Crystal, System, Functional, Remark, Fraction of the conduction band edge state on technetium [%], CBM spin splitting (minority − majority) [eV]
hexagonal 2H-WSe2 (P63/mmc) with W sites 4.17% occupied by Tc (6.7×10²⁰ dopants/cm³), "bulk layered, fixed cell of the undoped crystal (r2SCAN+rVV10), periodic neutral dopants, C2v site, SOC excluded", LAK on r2SCAN+rVV10 geometries, "not checked against measurements; another form is close in energy, and other methods may prefer it", 6.9, -0.065